DFT results

otherwise H-passivated Si(001)-(2×1) surface, band of the antisymmetric Ge-H stretch of GeH2 bonded to two Ge (one mode per cell) at the reacting site after the step Ge2H6(g) → Ge2H5* + H* (at the two atoms of one dimer (bare Si and bare Ge)), cell area 2.4 nm² / DFT-PBEsol (remark: not checked against measurements; the product may have lower forms) / I_IR per cell (E ⊥ surface) 7.9 km/mol
amorphous InGaZnO4 with 6.9 OH/nm², band of the antisymmetric Si-C stretch of CH3 bonded to Si (mixed with the rock of CH3 bonded to Si; skeletal bend at Si bonded to two C and two O; one mode per cell) at the reacting site after the step O-H* + O-SiMe2(NMe2)* → (O)2SiMe2* + HNMe2 (earlier: SiMe2(NMe2)2 binds at O-H and loses NMe2 as HNMe2), cell area 1.2 nm² / DFT-PBEsol (remark: not checked against measurements; one small patch, and a learned potential made the glass; the product may have lower forms) / I_IR per cell (E ⊥ surface) 26 km/mol
(101) surface of α-cristobalite SiO2 with 4.9 Q³ silanols/nm², band of the antisymmetric C-H stretch of CH3 bonded to N (the higher in wavenumber of 2 such; 6 modes per cell) at the reacting site after the step Ge-O-H* + Hf(NMe2)4 → Ge-O-Hf(NMe2)3* + HNMe2 (earlier: GeCl4 binds at O-H and loses Cl as HCl, then H2O replaces the grafted group's Cl with OH, releasing HCl (three times)), cell area 1.6 nm² / DFT-PBEsol (remark: not checked against measurements; the product may have lower forms) / I_IR per cell (E ⊥ surface) 13 km/mol
Ir(111) (clean), band of the Ir-H stretch of IrH bonded to 9 Ir (one mode per cell) at the reacting site before the step Me* + H* → CH4 (earlier: CH4 dissociates at a bond to H), cell area 1.0 nm² / r2SCAN+rVV10 (remark: not checked against measurements) / I_IR per cell (E ⊥ surface) 0.5 km/mol
NH2/NH-terminated β-Si3N4(0001) (6.0 NH2 nm⁻², 6.0 NH nm⁻²), band of the wag of NH2 bonded to Hf and Si (the 2nd highest in wavenumber of 3 such; one mode per cell) at the reacting site after the step N-H* + HfCl4 → N-HfCl3* + HCl, cell area 1.5 nm² / DFT-PBEsol (remark: not checked against measurements; the product may have lower forms; rough, from few k-points) / I_IR per cell (in-plane, x + y) 510 km/mol
hydroxylated monoclinic HfO2(-111) with terminal and bridging OH densities of 2.3 and 2.3 nm⁻² respectively, band of the bend of OH bonded to Hf and Mo (mixed with the Hf-O stretch of OH bonded to Hf and Mo; the lower in wavenumber of 2 such; one mode per cell) at the reacting site after the step O-MoF5* + H2O → O-MoF4(OH)* + HF (earlier: MoF6 binds at O-H and loses F as HF), cell area 1.3 nm² / DFT-PBEsol (remark: not checked against measurements; other bonds also changed, which the equation doesn't show; the product may have lower forms; less sure, as it couples to atoms that were held) / I_IR per cell (E ⊥ surface) 0.1 km/mol
Mo(110) (clean), band of the symmetric Si-F stretch of F bonded to Mo and Si (one mode per cell) at the reacting site before the step F* + SiF3* → SiF4 (earlier: SiF4 dissociates at its bond to F), cell area 1.1 nm² / DFT-PBEsol (remark: not checked against measurements) / I_IR per cell (E ⊥ surface) 17 km/mol
hydroxylated hexagonal La2O3(0001), with 10.0 OH per nm², band of the O-H stretch of weakly hydrogen-bonded OH bonded to three La (the higher in wavenumber of 2 such; 2 modes per cell) at the reacting site after the step O-H* + HfCl4 → O-HfCl3* + HCl, 1.2 nm² cell / DFT-PBEsol (remark: not checked against measurements; one of several forms of this termination; the product may have lower forms) / I_IR per cell (E ⊥ surface) 54 km/mol